Computed values

Calculations on an isolated sheet of ordered GaSe0.25S0.75 (C2/m) (layer number N = 1) with r²SCAN+D3(BJ) yield an average electron effective mass of 0.24 m_e.

Calculations on a substitutional mercury impurity at the indium site in BiIn (P-6m2) (1-in-18 replacement) with GGA-PBEsol (remark: doubtful) yield a ΔE_sub of 0.01 eV.

Calculations on an IrNi4Zn5(1 1 0) slab (P4/mmm) (6.2 Å thick) with r²SCAN (remark: doubtful) yield a DOS near EF (about ±0.2 eV) of 0.637 states/eV per atom.

Calculations on a neutral antimony-site vacancy (next to 2 Al and 2 Ga) in ordered Ga0.25Al0.75Sb (Amm2) (periodic cell with 32 atoms) with LAK yield a calculated widest band gap in the vicinity of the Fermi level of 0.282 eV and a calculated energy separation between the highest filled and lowest empty states of 0.000 eV.

With GGA-PBEsol, we obtain for a MoTa(1 1 0) slab (I4/mmm) (14.4 Å thick) a surface energy γ of 3.59 J/m².

With HSE, we obtain for the (001) surface of Zr2Sn (Pnma) (4.6 Å film) an E_vac − EF of 4.21 eV.

Calculations on AgAu4 (I4/mmm) with r²SCAN+SOC yield a DOS near EF (about ±0.4 eV) of 0.253 states/eV per atom.

With r²SCAN, we obtain for Ag2Cu2In3Ni4Sn (Imm2) a ΔHf of 0.00 eV atom⁻¹.

With r²SCAN, we obtain for As2Cs3Na2Rb (P3m1) an a-axis length of 5.437 Å, a c-axis lattice parameter of 12.36 Å, a mass per unit volume of 3.569 g/cm³, a mean distance to the closest neighbouring atom of 3.416 Å and a minimum distance between any two atoms of 3.139 Å.

With r²SCAN, we obtain for As5In6P (P31m) a Hill-averaged shear modulus GH of 29.48 GPa, an isotropic Young's modulus in the Voigt–Reuss–Hill (VRH) scheme of 75.85 GPa, an excess enthalpy over a mechanical mixture of P63mc InP and P63mc InAs of 1.651 meV/atom, a polycrystalline Poisson's ratio ν (Hill average) of 0.286, an empirically predicted hardness HV of 4.452 GPa and an isotropic aggregate VP of 4.267 km/s.

Calculations on Ag substituting for Cd in CdIn2O4 (I41/amd) (1 in 4) with HSE (remark: doubtful: it includes the strain energy of another functional's geometry) yield a ΔE_sub of 3.73 eV.

With HSE, we obtain for a GeNbPt(11-20) slab (P-6m2) (12.9 Å thick) an E_vac − EF of 4.64 eV.